First-principles data

## Ga DB (As_2O back-bonded) near Al2O3/In0.5Ga0.5As(001) with cation termination, 0.5 Å into the In0.5Ga0.5As from interface 1, the upper cation-terminated (001) face of In0.5Ga0.5As against Al2O3, total charge 0, reaction: Ga-H + H2O → Ga-OH + H2
r²SCAN results
remark: one path at one site in one model; the products have a lower arrangement; not checked against measurements
product-state energy referenced to the isolated neutral passivated defect and gaseous H2O: -0.39 eV